Relaxed structures from a DFT study of Mn on Al's site at the As core of the 30° Shockley partial in AlAs (F-43m)

They can include metastable forms and reference structures, such as a clean host or a free molecule. Learned potentials proposed many of the starting structures, and made any amorphous part.

The defect in the dipole's cell (Al287As288Mn, charge -1, net moment 5 μB), relaxed in r2SCAN:
576
Lattice="21.4726 -19.6914 0.9582 20.3661 19.6914 -0.876 0 0 16.0645" pbc="T T T"
As 12.512 9.421 -0.384
Al 14.849 10.229 -0.259
Al 28.769 10.236 -0.308
As 17.211 6.134 -0.214
As 24.184 6.13 -0.177
Al 19.534 6.945 -0.177
Al 26.496 6.945 -0.23
As 19.512 9.405 -0.188
As 26.464 9.401 -0.231
Al 21.832 10.221 -0.181
As 14.877 12.694 -0.23
Al 17.21 13.509 -0.153
Al 24.149 13.498 -0.17
Al 24.253 3.673 -0.122
As 21.834 12.68 -0.142
As 17.276 15.97 -0.061
As 24.171 15.956 -0.09
Al 15.195 0.389 0.04
Al 19.61 16.805 -0.037
As 12.981 -0.51 0.142
Al 26.907 -2.86 0.22
Al 13.03 -2.927 0.31
As 31.693 -3.595 0.368
Al 10.744 -6.301 0.478
Al 31.671 -6.08 0.47
As 10.783 -3.898 0.495
As 8.401 -7.016 0.602
Al 6.105 -2.898 0.723
Al 34.048 -2.819 0.827
As 6.124 -0.429 0.888
Al 3.897 0.446 0.977
As 41.279 -0.422 1.07
Al 38.98 0.409 1.132
As 34.212 -0.375 1.227
As 4.233 2.89 1.21
Al 6.601 3.683 1.266
As 6.654 6.147 1.37
Al 34.545 3.749 1.478
As 34.585 6.198 1.515
Al 9.001 6.939 1.542
As 11.43 2.8 1.631
As 32.237 3.021 1.634
Al 11.346 10.267 1.602
As 13.7 6.13 1.694
Al 29.954 7.007 1.66
As 29.938 9.451 1.681
As 9.578 -0.627 1.822
Al 13.748 3.663 1.758
Al 27.722 3.682 1.827
As 20.704 6.131 1.838
As 27.662 6.142 1.771
Al 16.03 6.946 1.78
Al 23.021 6.945 1.831
As 16.019 9.41 1.761
As 22.991 9.402 1.823
Al 18.347 10.225 1.818
Al 25.306 10.216 1.785
As 25.298 12.671 1.821
As 30.081 -0.428 1.916
As 18.45 2.858 1.879
As 25.419 2.859 1.89
Al 20.767 3.673 1.896
As 18.364 12.686 1.857
Al 20.687 13.507 1.876
Al 23.059 16.803 1.944
As 23.256 -0.422 2.032
Al 11.79 0.375 2.038
Al 25.56 0.402 2
As 20.739 15.968 1.965
As 16.314 -0.418 2.095
Al 18.608 0.405 2.05
As 18.76 -16.818 2.21
Al 21.075 -15.987 2.171
As 21.145 -13.527 2.247
Al 21.139 -6.148 2.248
As 21.08 -3.692 2.176
Al 16.437 -2.873 2.213
Al 23.396 -2.876 2.179
Al 16.528 -12.691 2.309
Al 23.469 -12.708 2.253
As 16.532 -10.237 2.334
As 23.492 -10.246 2.281
Al 18.845 -9.421 2.286
Al 25.82 -9.431 2.321
As 18.823 -6.965 2.267
As 25.812 -6.97 2.293
As 14.151 -3.733 2.328
As 28.098 -3.687 2.268
Al 30.421 -2.829 2.304
Al 32.213 0.669 2.303
Al 14.187 -6.179 2.363
Al 28.14 -6.145 2.362
Al 9.567 -3.022 2.424
As 30.494 -10.272 2.462
Al 11.895 -9.453 2.471
As 11.882 -7.009 2.506
As 32.84 -6.944 2.509
Al 7.24 -6.208 2.621
Al 35.184 -6.158 2.726
As 7.252 -3.761 2.682
As 35.241 -3.697 2.816
Al 7.493 0.406 2.767
Al 37.595 -2.886 2.913
As 2.829 -0.423 2.992
Al 0.543 0.419 3.043
As 37.818 -0.431 3.118
Al 35.516 0.373 3.218
As 7.813 2.824 3.266
As 35.664 2.856 3.447
Al 33.433 6.995 3.545
Al 10.192 3.581 3.576
As 10.179 6.072 3.577
As 12.511 9.415 3.633
Al 31.143 3.823 3.677
As 31.102 6.256 3.665
Al 12.509 6.934 3.68
Al 28.78 10.245 3.705
As 14.937 2.85 3.814
As 28.887 2.86 3.824
As 17.207 6.129 3.804
As 24.191 6.135 3.837
Al 19.533 6.944 3.84
Al 26.502 6.957 3.783
As 19.514 9.405 3.827
As 26.471 9.414 3.783
Al 14.846 10.231 3.758
Al 21.835 10.224 3.835
As 14.868 12.698 3.788
Al 24.165 13.508 3.845
As 21.946 2.857 3.913
Al 17.267 3.668 3.87
Al 24.253 3.677 3.89
As 21.846 12.686 3.873
Al 17.202 13.509 3.867
As 24.218 15.973 3.923
As 19.802 -0.421 4.049
As 26.69 -0.42 4.042
Al 22.096 0.402 4.031
Al 28.994 0.383 3.961
As 17.258 15.97 3.964
Al 19.589 16.802 3.984
Al 15.08 0.399 4.065
As 22.22 -16.81 4.175
Al 17.601 -15.996 4.232
Al 24.552 -15.982 4.182
As 17.613 -3.7 4.214
As 24.576 -3.696 4.209
Al 19.916 -2.876 4.178
Al 26.897 -2.866 4.242
As 12.746 -0.434 4.188
As 17.669 -13.531 4.302
As 24.626 -13.521 4.266
Al 19.984 -12.707 4.263
Al 26.962 -12.708 4.326
As 20.002 -10.246 4.291
As 26.996 -10.241 4.343
Al 22.322 -9.427 4.285
As 22.307 -6.968 4.264
Al 17.665 -6.154 4.28
Al 24.631 -6.153 4.287
Al 12.962 -2.886 4.308
As 13.071 -10.256 4.448
Al 15.379 -9.436 4.359
Al 29.331 -9.42 4.445
As 15.361 -6.987 4.352
As 29.345 -6.943 4.394
As 31.707 -3.586 4.38
Al 10.695 -6.152 4.501
Al 31.675 -6.076 4.483
As 10.651 -3.669 4.523
As 8.396 -6.995 4.617
Al 6.176 -2.9 4.734
Al 34.085 -2.85 4.83
As 6.422 -0.433 4.842
Al 32.284 0.667 4.891
Al 4.089 0.413 4.957
As 41.209 -0.424 5.105
Al 38.915 0.412 5.171
As 4.265 2.872 5.216
As 34.423 -0.442 5.263
Al 6.617 3.676 5.271
As 6.662 6.143 5.374
Al 34.568 3.754 5.48
As 34.594 6.201 5.535
Al 9.007 6.934 5.55
Al 11.346 10.268 5.616
As 11.391 2.787 5.686
As 32.28 2.998 5.657
As 13.691 6.117 5.718
Al 29.95 7.017 5.69
As 29.937 9.46 5.702
Al 13.737 3.647 5.794
Al 27.713 3.687 5.816
As 27.658 6.147 5.784
Al 16.027 6.94 5.798
Al 23.025 6.945 5.845
As 16.017 9.405 5.775
As 22.992 9.402 5.839
Al 18.347 10.222 5.833
Al 25.307 10.215 5.802
As 25.296 12.669 5.842
As 18.462 2.86 5.895
As 25.412 2.86 5.903
Al 20.777 3.674 5.912
As 20.708 6.132 5.853
As 18.367 12.684 5.869
Al 20.691 13.508 5.888
Al 23.067 16.809 5.946
As 16.331 -0.424 6.043
As 30.277 -0.361 5.96
Al 18.625 0.405 6.029
Al 25.532 0.403 6.031
As 20.747 15.969 5.97
As 23.238 -0.425 6.061
As 18.743 -16.817 6.229
Al 21.062 -15.985 6.19
As 21.081 -3.695 6.201
Al 16.442 -2.879 6.208
Al 23.394 -2.878 6.199
As 21.138 -13.524 6.265
Al 16.535 -12.692 6.327
Al 23.462 -12.699 6.272
As 23.492 -10.238 6.297
Al 18.848 -9.422 6.306
Al 25.821 -9.422 6.339
As 18.825 -6.967 6.291
As 25.82 -6.958 6.309
Al 21.14 -6.151 6.269
As 14.146 -3.72 6.292
As 28.123 -3.663 6.28
Al 30.451 -2.792 6.316
Al 11.661 0.386 6.258
As 16.537 -10.239 6.359
Al 14.19 -6.174 6.356
Al 28.15 -6.127 6.376
As 30.496 -10.276 6.473
Al 11.897 -9.456 6.456
As 11.886 -7.012 6.456
As 32.837 -6.943 6.525
Al 7.239 -6.215 6.649
As 7.235 -3.77 6.735
Al 9.543 -3.011 6.651
Al 35.18 -6.158 6.752
As 35.227 -3.696 6.858
Al 37.579 -2.879 6.941
As 2.869 -0.415 6.934
Al 0.572 0.419 7.01
Al 7.371 0.439 6.976
As 37.767 -0.42 7.18
As 9.545 -0.603 7.263
Al 35.467 0.434 7.307
As 7.781 2.863 7.303
As 35.664 2.893 7.476
Al 10.175 3.608 7.627
As 10.171 6.092 7.596
Al 33.427 7.005 7.56
As 12.512 9.421 7.648
Al 31.121 3.761 7.668
As 31.112 6.212 7.672
Al 12.507 6.943 7.701
Al 28.771 10.239 7.724
As 14.965 2.858 7.831
As 28.854 2.886 7.83
As 17.216 6.141 7.82
Al 26.498 6.948 7.802
As 19.515 9.409 7.844
As 26.467 9.404 7.801
Al 14.85 10.229 7.774
As 14.878 12.694 7.802
Al 29.028 0.436 7.913
As 21.946 2.856 7.933
Al 17.283 3.683 7.885
Al 24.256 3.675 7.91
As 24.187 6.133 7.855
Al 19.54 6.95 7.855
Al 21.835 10.224 7.851
As 21.838 12.683 7.89
Al 17.211 13.509 7.88
Al 24.153 13.501 7.862
As 24.176 15.96 7.941
As 26.728 -0.41 8.031
As 17.277 15.969 7.971
Al 19.61 16.805 7.996
As 12.998 -0.461 8.132
As 19.769 -0.417 8.068
Al 15.243 0.412 8.059
Al 22.073 0.399 8.053
As 22.228 -16.811 8.181
Al 24.56 -15.984 8.186
As 17.595 -3.693 8.23
As 24.586 -3.69 8.225
Al 19.903 -2.872 8.194
Al 17.607 -15.989 8.258
As 17.673 -13.527 8.323
As 24.629 -13.523 8.272
Al 19.986 -12.704 8.284
Al 26.966 -12.716 8.335
As 20.007 -10.244 8.31
Al 22.326 -9.425 8.304
As 22.313 -6.966 8.282
Al 17.654 -6.15 8.296
Al 24.636 -6.148 8.303
Al 13.024 -2.921 8.319
Al 26.908 -2.859 8.252
As 26.996 -10.247 8.355
Al 15.367 -9.428 8.373
As 15.343 -6.974 8.365
As 29.34 -6.944 8.407
As 31.692 -3.594 8.4
As 13.05 -10.231 8.467
Al 29.329 -9.419 8.454
Al 10.749 -6.301 8.51
Al 31.671 -6.079 8.5
As 10.783 -3.891 8.523
As 8.405 -7.011 8.634
Al 6.111 -2.896 8.757
Al 34.047 -2.818 8.859
As 6.159 -0.424 8.905
Al 3.919 0.445 9.002
As 41.28 -0.423 9.105
Al 38.98 0.409 9.166
As 4.237 2.89 9.239
As 34.211 -0.375 9.26
Al 6.601 3.689 9.307
As 6.654 6.153 9.399
Al 34.545 3.75 9.511
As 34.586 6.199 9.549
Al 8.998 6.957 9.565
Al 11.347 10.272 9.633
As 11.438 2.821 9.68
As 32.237 3.022 9.669
As 13.706 6.141 9.73
Al 29.955 7.011 9.693
As 29.94 9.456 9.714
As 9.617 -0.603 9.797
Al 13.76 3.677 9.806
As 27.663 6.145 9.803
Al 16.036 6.953 9.816
As 16.023 9.416 9.794
Al 25.31 10.221 9.818
As 18.459 2.863 9.916
As 25.419 2.86 9.923
Al 20.774 3.677 9.93
Al 27.723 3.683 9.86
As 20.708 6.134 9.871
Al 23.025 6.949 9.863
As 22.995 9.407 9.855
Al 18.351 10.229 9.851
As 18.367 12.69 9.889
As 25.304 12.678 9.853
Al 20.69 13.51 9.908
As 30.081 -0.427 9.951
Al 25.56 0.403 10.034
As 20.744 15.97 9.996
Al 23.065 16.805 9.977
As 16.326 -0.414 10.114
As 23.255 -0.421 10.067
Al 11.825 0.399 10.079
Al 18.617 0.408 10.073
As 18.76 -16.818 10.244
Al 21.075 -15.987 10.205
As 21.081 -3.691 10.211
Al 16.438 -2.87 10.238
Al 23.396 -2.875 10.212
As 21.145 -13.527 10.281
Al 16.528 -12.691 10.343
Al 23.469 -12.707 10.288
As 23.493 -10.246 10.314
Al 18.846 -9.421 10.32
As 18.824 -6.965 10.302
As 25.812 -6.969 10.326
Al 21.139 -6.148 10.282
As 14.146 -3.716 10.343
As 28.098 -3.686 10.301
Al 30.421 -2.829 10.337
Al 32.213 0.67 10.336
As 16.533 -10.237 10.369
Al 25.82 -9.43 10.355
Al 14.186 -6.166 10.384
Al 28.14 -6.144 10.394
As 30.492 -10.258 10.485
Al 11.895 -9.443 10.506
As 11.881 -6.996 10.544
As 32.841 -6.939 10.54
Al 9.577 -3.001 10.455
Al 7.246 -6.199 10.655
As 7.263 -3.75 10.713
Al 35.185 -6.156 10.758
As 35.242 -3.695 10.847
Al 7.522 0.424 10.788
Al 37.596 -2.885 10.945
As 2.847 -0.422 11.018
Al 0.556 0.419 11.072
As 37.819 -0.431 11.151
Al 35.517 0.374 11.249
As 7.827 2.84 11.294
As 35.665 2.856 11.479
Al 10.202 3.637 11.624
As 10.174 6.116 11.59
Al 33.432 6.999 11.577
Al 31.143 3.826 11.709
As 31.102 6.259 11.697
Al 12.511 6.95 11.716
As 12.515 9.427 11.664
Al 28.782 10.253 11.737
As 17.212 6.136 11.838
Al 26.502 6.96 11.815
As 26.474 9.417 11.816
Al 14.849 10.238 11.791
As 14.871 12.704 11.82
As 14.943 2.858 11.851
As 21.946 2.858 11.948
As 28.887 2.861 11.857
Al 17.266 3.674 11.905
Al 24.253 3.678 11.924
As 24.192 6.136 11.869
Al 19.536 6.948 11.872
As 19.517 9.409 11.86
Al 21.838 10.227 11.868
As 21.849 12.689 11.905
Al 17.205 13.512 11.899
Al 24.167 13.512 11.878
Al 28.991 0.383 11.995
As 17.261 15.972 11.996
As 24.223 15.976 11.955
Al 19.592 16.804 12.016
As 19.793 -0.418 12.084
As 26.688 -0.42 12.076
Al 15.081 0.399 12.078
Al 22.089 0.402 12.064
As 22.223 -16.81 12.206
Al 24.556 -15.983 12.215
As 17.606 -3.695 12.246
As 24.575 -3.696 12.243
Al 19.91 -2.873 12.21
As 12.784 -0.41 12.179
Al 17.601 -15.995 12.266
As 17.67 -13.531 12.336
As 24.63 -13.522 12.298
Al 19.984 -12.706 12.297
As 20.002 -10.245 12.325
Al 22.323 -9.426 12.319
As 22.307 -6.967 12.298
Al 24.631 -6.153 12.32
Al 17.661 -6.149 12.311
Al 26.897 -2.867 12.276
Al 12.965 -2.841 12.324
Al 26.966 -12.708 12.36
As 26.997 -10.241 12.375
Al 15.376 -9.426 12.389
As 15.355 -6.976 12.379
As 29.345 -6.942 12.426
As 31.707 -3.585 12.412
As 13.07 -10.251 12.48
Al 29.332 -9.419 12.477
Al 10.693 -6.119 12.537
Al 31.676 -6.074 12.516
As 8.401 -6.987 12.65
As 10.649 -3.629 12.568
Al 6.183 -2.895 12.769
Al 34.086 -2.849 12.861
As 6.447 -0.43 12.869
Al 32.282 0.668 12.924
Al 4.108 0.412 12.987
As 41.214 -0.423 13.132
Al 38.919 0.413 13.201
As 4.268 2.872 13.247
As 34.422 -0.441 13.293
Al 6.622 3.671 13.307
As 6.667 6.14 13.406
Al 34.568 3.755 13.511
As 34.594 6.203 13.566
Al 9.01 6.94 13.584
Al 11.347 10.271 13.649
As 11.373 2.838 13.659
As 32.28 3 13.688
As 13.7 6.131 13.747
Al 29.949 7.02 13.722
As 29.937 9.462 13.734
Al 13.696 3.657 13.811
Al 27.712 3.687 13.848
As 27.658 6.148 13.816
Al 16.027 6.949 13.83
As 16.022 9.413 13.807
Al 25.305 10.212 13.835
As 18.456 2.859 13.929
As 25.411 2.86 13.936
Al 20.771 3.673 13.945
As 20.706 6.13 13.886
Al 23.023 6.944 13.878
As 22.99 9.4 13.872
Al 18.349 10.226 13.865
As 18.369 12.687 13.901
As 25.293 12.665 13.875
Al 20.692 13.51 13.92
As 30.276 -0.362 13.992
As 20.749 15.971 14.002
Al 23.07 16.81 13.978
As 16.313 -0.419 14.081
As 23.231 -0.424 14.094
Al 18.606 0.403 14.066
Al 25.527 0.402 14.064
Al 21.065 -15.986 14.222
As 21.075 -3.693 14.233
Al 16.427 -2.871 14.24
Al 23.39 -2.877 14.232
As 18.745 -16.816 14.26
As 21.141 -13.525 14.297
Al 23.464 -12.7 14.304
As 23.494 -10.239 14.329
Al 18.846 -9.419 14.338
As 18.821 -6.963 14.323
As 25.821 -6.96 14.342
Al 21.136 -6.149 14.301
As 14.132 -3.708 14.319
As 28.123 -3.665 14.313
Al 30.451 -2.792 14.349
Mn 11.617 0.394 14.284
Al 16.534 -12.687 14.359
As 16.534 -10.234 14.389
Al 25.823 -9.423 14.373
Al 14.184 -6.158 14.384
Al 28.151 -6.13 14.41
As 30.496 -10.27 14.507
Al 11.894 -9.447 14.486
As 11.883 -7.003 14.485
As 32.838 -6.94 14.558
Al 7.234 -6.217 14.682
Al 9.528 -2.975 14.714
Al 35.181 -6.156 14.785
As 7.23 -3.779 14.768
As 35.228 -3.694 14.89
Al 37.58 -2.878 14.972
As 2.872 -0.414 14.96
Al 0.575 0.419 15.039
Al 7.367 0.414 15.036
As 37.768 -0.42 15.209
Al 35.468 0.434 15.338
As 7.776 2.849 15.335
As 9.518 -0.603 15.384
As 35.664 2.893 15.507
Al 10.178 3.601 15.61
As 10.167 6.091 15.633
Al 33.426 7.006 15.59
Al 31.121 3.761 15.699
As 31.111 6.212 15.703
Al 12.502 6.941 15.727
As 14.942 2.843 15.848
Al 29.027 0.436 15.944
As 28.853 2.886 15.862
Al 17.259 3.673 15.913
As 21.942 2.854 15.966
As 19.758 -0.417 16.105
As 26.727 -0.411 16.061
Al 22.064 0.398 16.087
As 22.229 -16.811 16.213
Al 24.563 -15.986 16.217
Al 19.895 -2.871 16.227
Al 17.608 -15.989 16.289
As 24.632 -13.524 16.304
Al 19.986 -12.704 16.314
As 20.006 -10.244 16.34
Al 22.326 -9.425 16.335
As 22.312 -6.966 16.313
Al 17.649 -6.146 16.329
Al 24.636 -6.149 16.335
As 17.587 -3.69 16.262
As 24.584 -3.69 16.255
As 17.672 -13.526 16.354
Al 26.971 -12.72 16.367
As 26.998 -10.25 16.389
Al 15.364 -9.422 16.404
As 15.338 -6.968 16.395
As 29.342 -6.948 16.443
As 13.049 -10.231 16.495
Al 29.331 -9.425 16.492
